Computed values

According to PBEsol, the (001) surface of Sr4CaO5 (I4/m) (5.1 Å film) has an ionization potential of 3.51 eV.
At the HSE06 level, the (10-10) surface of BaMnP2Se8 (P-3) (10.5 Å film) shows an ionization potential of 6.17 eV.
At the TM level, ordered Mg0.2Cd0.8Se0.4Te0.6(010) surface (Cm) (8.9 Å thin film) shows an ionization potential of 5.61 eV.
According to r2SCAN, NaCdAs(001) surface (Pnma) (8.0 Å thin film) has an ionization potential of 3.23 eV.
At the r²SCAN+D3(BJ)-ATM level, CsVI3(10-10) surface (P63/mmc) (13.8 Å thin film) (remark: not the ground state) shows an ionization potential of 3.85 eV.
At the HISS+SOC level, PbSn2Se2Te(11-20) surface (P3m1) (4.3 Å thin film) shows an ionization potential of 5.24 eV.
According to mBEEF, BaMgS2(010) surface (Pmmn) (12.5 Å thin film) has an ionization potential of 4.98 eV.
At the HSE06 level, alpha-gallium dibromide(001) surface (Pnna) (5.0 Å thin film) shows an ionization potential of 7.24 eV.
According to PBEsol, RbTlAu2I4(001) surface (I222) (8.7 Å thin film) has an ionization potential of 5.82 eV.
According to r²SCAN+SOC, ZrVS4(010) surface (Pc) (6.0 Å thin film) has an ionization potential of 6.29 eV.
At the rVV10 level, a sheet of Sb2S2Te (R3m) (layer count 2) (remark: doubtful) shows an ionization potential of 4.65 eV.
According to HISS, ordered AlP0.6Sb0.4(100) surface (Imm2) (8.1 Å thin film) has an ionization potential of 6.10 eV.
At the SCAN+rVV10 level, a sheet of KC2N5H4O6 (P1) (layer count 2) (remark: doubtful) shows an ionization potential of 5.81 eV.
At the HSE06 level, In2SnTeO8(010) surface (Cmmm) (3.5 Å thin film) shows an ionization potential of 7.49 eV.
According to r²SCAN+D3(BJ)-ATM, the (001) surface of V2TiO5 (Cmcm) (4.9 Å film) has an ionization potential of 3.95 eV.
At the PBEsol level, the (100) surface of Mo2RuTe4 (P-1) (13.8 Å film) shows an ionization potential of 4.47 eV.
According to HSE06, the (010) surface of GaAlSSe2 (Cc) (11.5 Å film) has an ionization potential of 6.58 eV.
At the TASK level, magnesium sesquicarbide(100) surface (Pnnm) (13.2 Å thin film) shows an ionization potential of 4.65 eV.
According to sX-LDA, Se substituting for P in a sheet of LiAlP2S6 (1/8 substitution) (remark: doubtful) has an ionization potential of 6.20 eV.
At the HISS+SOC level, Ca4BiTe2Br(100) surface (I4/mmm) (12.5 Å thin film) shows an ionization potential of 4.19 eV.
At the LDA level, a (001) film of AgCl (about 8 Å thick, with Rb for the outermost Ag) (remark: doubtful: the pseudopotential, basis or grid may have caused an error) shows an ionization potential of 0.61 eV.
At the r²SCAN+D3(BJ) level, a sheet of TeAsI (P21/m) (3 layers) shows an ionization potential of 5.57 eV.
According to PBEsol+D3(BJ), a sheet of In2Ga2Se3Te (Pm) (1 layer) (remark: doubtful) has an ionization potential of 5.92 eV.
At the r2SCAN level, BeSnSb2(110) surface (I-42d) (19.2 Å thin film) shows an ionization potential of 4.69 eV.
At the HSE03 level, R-niobium(V) oxide(010) surface (5.7 Å thin film) shows an ionization potential of 7.26 eV. Measurements on Nb2O5 (phase not stated) find an ionisation energy of 7.79 eV.
At the sX-LDA level, the (001) surface of CsAlTe2 (C2/c) (11.9 Å film) shows an ionization potential of 5.36 eV.
At the HSE12 level, the (101) surface of BaIn2Te4 (P4/nbm) (13.6 Å film) shows an ionization potential of 5.91 eV.
According to r²SCAN+D3(BJ), a sheet of magnesium tungstate (C2/c) (layer count 2) has an ionization potential of 8.79 eV.
At the TM level, a sheet of ordered W0.75Mo0.25S2 (Pm) (layer count 2) (remark: doubtful) shows an ionization potential of 5.39 eV.
At the HSE06 level, BaAgBiS3(100) surface (P21/m) (8.2 Å thin film) shows an ionization potential of 5.36 eV.
At the LDA level, CaYO4(010) surface (Cm) (7.5 Å thin film) shows an ionization potential of 5.37 eV.
According to r2SCAN, SrScSb(100) surface (P4/nmm) (4.5 Å thin film) has an ionization potential of 2.92 eV.